Computed values

RPBE//rev-vdW-DF2 gives the reaction SiCl3I* → SiCl2I* + Cl* on Si-terminated CoSi2(111) an apparent activation barrier, referenced to the gas-phase reactant of 1.64 eV.
RPBE//rev-vdW-DF2 predicts that cyclo-CCCH2CH2CCCH2CH adsorbed on Ir(211) (remark: the same calculation in rev-vdW-DF2 missed its lab check) has a formation energy (reference species: CH4(g), H2(g)) of 9.90 eV.
PBE0-D3(BJ)/SMD//B3LYP-D4 with 12 explicit outer waters predicts that the aqueous equilibrium [Zn(H2O)6]²⁺ + C6H5O7³⁻ ⇌ [Zn(C6H5O7)(H2O)3]⁻ + 3 H2O (ligand, in any protonation state: citrate) (remark: the same calculation in ωB97M-V/SMD missed its lab check; the method's mean absolute error on like measurements is 2.2 log units) has a common logarithm of the equilibrium binding constant at 25 °C of 13.9.
r²SCAN+rVV10 predicts that an unsupported w-AlN(11-20) film (P6_3mc, 10 cation layers) (with 1 HCl taken up on each face per 27 Å² cell) (remark: the same calculation in HSE06 missed its lab check; sensitive to the arrangement of H; the k-mesh can miss a band edge) has a bulk-referenced ionization potential (average of the two surfaces) of 7.70 eV.